MnLi₂Br₄ (#65) by r²SCAN+rVV10 → magnetization M 0.00 μ_B/atom
HgPt3S4 (P2/m) by r2SCAN → average volume per atom 20.9 Å³/atom
GaPt₃ (#63) by r2SCAN → volumetric mass density 18.01 g/cm3, signed distance to the hull of all other phases (positive above) 88 meV atom⁻¹, atomisation energy per atom 5.36 eV/atom, N(EF) 0.53 per eV per atom
Mn₃Tl₄Se₅ (#8) by r²SCAN+rVV10 → magnetization M 0.00 μ_B/atom